First-principles data

At the r2SCAN, from the elastic constants level, rhombohedral YScO3 (yttrium scandate) (R3c) shows a polycrystalline longitudinal sound velocity of 7.44 km/s, a S-wave velocity VS of the polycrystalline aggregate of 4.06 km/s and a Debye temperature θD calculated from elastic constants of 574 K.
At the HSE06 hybrid DFT level, tetragonal MoSbO4 (P-42_1m) shows an E_f of -1.5 eV per atom.
At the r2SCAN+rVV10 level, monoclinic Hf2CoSe6 (C2/m) shows a ρ of 7.41 g cm⁻³, a formation energy with respect to competing phases of 34 meV/atom and an atomisation energy per atom of 4.96 eV per atom.
At the r2SCAN+rVV10 level, orthorhombic Pt3MoP5 (Pca2_1) shows a net magnetization of 0.0 μB per atom.
At the r2SCAN meta-GGA level, the (332) surface of tetragonal Mn2B (I4/mcm) shows a WF of 4.5 eV.
According to r2SCAN meta-GGA, orthorhombic Sn2AuNb (Amm2) has an atomic volume of 21 Å^3/atom.
According to r2SCAN meta-GGA, cubic ThLa2Si3O11 (Pn-3) has an E_f of -3.3 eV per atom.
According to rev-vdW-DF2, cubic PoTeSe (P2_13) has an E_f of 0.2 eV per atom.
At the r2SCAN+rVV10 level, trigonal Ge3Te2Se (P-3m1) shows a net magnetization of 0.0 μB per atom.
According to r2SCAN meta-GGA, Ta2Zn4N (P-6) has a net magnetization of 0.0 μB per atom.
At the r2SCAN meta-GGA level, orthorhombic W3TiSi2 (Fdd2) shows an E_f of -0.3 eV per atom.
According to r2SCAN+rVV10, hexagonal Ta3TiS6 (P6_322) has an E_f of -1.4 eV per atom.
According to r2SCAN meta-GGA, orthorhombic Ta5LaN4 (Pmmm) has a net magnetization of 0.0 μB per atom.
According to r2SCAN meta-GGA, Ta7Si (Cmcm) has an E_f of -0.2 eV per atom.
According to r2SCAN meta-GGA, hexagonal Ni3Fe (P6_3/mmc) has an E_f of -0.1 eV per atom.
At the r2SCAN meta-GGA level, La2CoSb4 (P-4m2) shows an atomic volume of 28 Å^3/atom.
At the HSE06 hybrid DFT level, Ge3ReO8 (Pmn21) shows an atomic volume of 10 Å^3/atom.
At the r2SCAN meta-GGA level, Ti15MnC15H (R-3m) shows a net magnetization of 0.1 μB per atom.
According to r2SCAN+U, triclinic TiY3O6 (P-1) has a net magnetization of 0.0 μB per atom.
At the r2SCAN meta-GGA level, triclinic GaMg2LaO5 (P-1) shows an atomic volume of 12 Å^3/atom.
According to r2SCAN+rVV10, orthorhombic HfSiF8 (Cccm) has an E_f of -3.7 eV per atom.
According to r2SCAN+rVV10, monoclinic GeSiN2S (P2_1/c) has a calculated band-gap energy of 2.9 eV.
At the r2SCAN meta-GGA level, tetragonal Sn3Pd13Ni4 (P4/mmm) (remark: the magnetic order is undecided) shows a largest atomic magnetic moment of 1.07 μB, a magnetization of 0.00 T, an absolute spin polarisation at the Fermi level of 0.00 % and an energetic preference for ferromagnetism over the lowest-lying alternative ordering of -1 meV per magnetic atom.
According to r2SCAN meta-GGA, orthorhombic AlGe2N3 (Pmn2_1) has an E_f of -0.5 eV per atom.